Computed values

Formula, Space group, Case, Functional, Density of states within about 0.2 eV of the Fermi energy [states/eV per atom]
CoVSe4, "Cmmm, no. 65", at 10 GPa, LDA, 0.679
Au2GaBC2, P-6m2, -, PBEsol, 0.268